Calculated properties

trigonal Li2FeP2S6 (space group P312), +1.5% (0001) biaxial strain / GGA-PBE / largest local magnetic moment (spin contribution): 3.409 Bohr magnetons
monoclinic MnPO3 (space group C2/m) / rev-vdW-DF2 / largest local magnetic moment (spin contribution): 4.384 Bohr magnetons
monoclinic CsInV2O7 (space group P2/c) / r²SCAN / largest local magnetic moment (spin contribution): 0.000 Bohr magnetons
NiO (space group Fm-3m), on the lattice of MnO / LAK / largest local magnetic moment (spin contribution): 1.723 Bohr magnetons [expt.: unstrained NiO (Fm-3m): ordered moment = 1.9 μB (for Ni)]